We ran LAK on NiCu2Al [P4/mmm] and found that its formation enthalpy is -0.24 eV atom⁻¹.
We ran DFT-PBEsol on rhombohedral Hf₂ZrC₂ [R3̄m] and found that its formation enthalpy is -0.82 eV atom⁻¹.
When AgPt5 [C2/m] is calculated with DFT-HSE06, the formation enthalpy is -0.01 eV atom⁻¹.
We ran DFT-PBEsol on FrInTe2 [P63/mmc] and found that its formation enthalpy is -0.54 eV atom⁻¹.
When Mg2ZnCdSe4 [Cm] is calculated with DFT-r2SCAN, the formation enthalpy is -1.12 eV atom⁻¹.
We ran r2SCAN+SOC on trigonal V₂Nb₄C₃ [P3̄m1] and found that its formation enthalpy is -0.56 eV atom⁻¹.
We ran r2SCAN+SOC on MgLaCuP2 [P3m1] and found that its formation enthalpy is -1.06 eV atom⁻¹.
When rhombohedral Hf₂GaC [R3̄m] is calculated with r2SCAN+SOC, the formation enthalpy is -0.85 eV atom⁻¹.
When orthorhombic SrAg₂GaGe [Imm2] is calculated with AM05 (remark: doubtful: it includes the strain energy of another functional's geometry), the formation enthalpy is -0.31 eV atom⁻¹.
When monoclinic LaHS₂ [P2₁/m] is calculated with r2SCAN+D3(BJ), the formation enthalpy is -1.72 eV atom⁻¹.
We ran DFT-PBEsol on Co2VSi3 [P-4m2] and found that its formation enthalpy is -0.55 eV atom⁻¹.
We ran PET-OMat-S (machine-learned potential) on orthorhombic SrZnGa [Imm2] and found that its formation enthalpy is -0.38 eV atom⁻¹.
We ran vdW-DF-cx on tetragonal Mg₂Rh₂P [P4/mbm] (remark: doubtful: it includes the strain energy of another functional's geometry) and found that its formation enthalpy is -0.58 eV atom⁻¹.
When cubic AuCoP [F4̄3m] is calculated with MACE-MPA-0 (machine-learned potential), the formation enthalpy is 0.12 eV atom⁻¹.
We ran vdW-DF-C09 on monoclinic tetraarsenic pentasulfide [P2₁] (remark: doubtful: it includes the strain energy of another functional's geometry) and found that its formation enthalpy is -0.21 eV atom⁻¹.
When trigonal ordered GaAs₀.₇₅Sb₀.₂₅ [P3m1] is calculated with SG4, the formation enthalpy is -0.19 eV atom⁻¹.